[HSE06 at r2SCAN's lattice] 4H-carborundum [P63mc, #186], S–P defect pair (S_C–P_Si), 4H polytype, charge +1, Cs symmetry, local vibrational mode: the highest of 3, mostly of atoms other than the defect's P, in a phonon gap (remark: its lab check passed, but had no case like this): mode frequency (harmonic) = 696 cm-1
[HSE06] hafnium(IV) silicate [I41/amd, #141], P–La defect pair (P_Si–La_Hf), charge +1, spin 1/2, about C2v symmetry, nucleus: Si with 4 O at 1.61 to 1.62 Å, 1.62 Å from the atom with the most spin (remark: the isotropic part lacks core polarization): smallest-magnitude principal value of the ²⁹Si hyperfine tensor = 14.2 MHz, ²⁹Si principal hyperfine coupling constant (intermediate in magnitude) = 14.5 MHz, largest-magnitude principal value of the ²⁹Si hyperfine tensor = 14.7 MHz
[optB88-vdW//rev-vdW-DF2] CH3C(O)2CHC(C)O* → CH3C(O)O* + CHC(C)O* on Ir(100) (remark: not checked against measurements): ΔEr (each adsorbed species calculated separately) = -0.78 eV
[PBEsol on r2SCAN geometries] Ti5Si3 [P63/mcm], In migration by the interstitial mechanism (remark: not checked against measurements; a structure wasn't relaxed in its final electronic state): migration energy along [001] = 2.26 eV, upper limit on the migration energy for diffusion in all three dimensions = 5.15 eV, dissolution energy of In at the rate-limiting saddle point (reference: bulk indium) = 3.90 eV, E_int − E_min, with E_int for the true interstitial and E_min for the lowest-energy form, on a host site = 1.00 eV, direct interstitial hopping barrier (no intermediate substitutional configuration) = 1.26 eV
[HSE06] wurtzite GaN [P63mc], Cd on Ga's site next to S on N's site, charge +1, spin 1/2, about C1 symmetry, nucleus: Cd with 3 N at 2.10 to 2.21 Å and 1 S at 2.40 Å, part of the defect, 2.21 Å from the atom with the most spin (remark: the isotropic part lacks core polarization): ¹¹¹Cd isotropic hyperfine coupling constant = 446 MHz, b(¹¹¹Cd) [A∥ = a + 2b] = -46.7 MHz
[r2SCAN] CoSi [P213], free-standing 1.75 nm thick (100) film, 32 atomic layers, both faces Co/Si-terminated and cut 0.87 Å above the next Co/Si layer, with 5.2 N atoms/nm² adsorbed in an ordered layer on the top face, 300 K, current along the more conductive in-plane <100> axis, by projection on atomic spheres (remark: magnetic here, unlike the bulk, perhaps spuriously; functionals differ widely on its moments): layer-resolved ballistic conductance fraction (layer 18 from the top, Si plane) = 0.2 %, layer-resolved ballistic conductance fraction (layer 19 from the top, Si plane) = 0.2 %, layer-resolved ballistic conductance fraction (layer 20 from the top, Co plane) = 3.0 %, layer-resolved ballistic conductance fraction (layer 21 from the top, Co plane) = 5.1 %, layer-resolved ballistic conductance fraction (layer 22 from the top, Si plane) = 0.3 %, layer-resolved ballistic conductance fraction (layer 23 from the top, Si plane) = 0.3 %
[ωB97M-V//ωB97X-D3(BJ)] RhCl(PF3)2 + SiHCl3 → Rh(SiCl3)(PF3)2 + HCl (silylation, gas phase) (remark: not checked against measurements): TS enthalpy at 298 K relative to separated reactants (singlet pathway, step 1 of 2) = -58.4 kJ mol⁻¹
[RPBE//r2SCAN+rVV10] otherwise clean GaN(10-10), reaction NH3(g) + CH3* → NH2* + CH4(g) (exchange with a surface group; the molecule's H atom bonds to the surface group's C atom, and the rest of the molecule stays on the surface) at a surface B atom next to N, a neighbouring N bears H, 1.32 nm² cell (remark: not checked against measurements): adsorption energy before reaction (negative if bound) = -1.00 eV, energy change on going from the separated reactants to the separated products = -0.81 eV, ΔE_rxn from the separated reactants to the adsorbed products, prior to desorption = -0.70 eV, desorption energy of the gas-phase product = -0.11 eV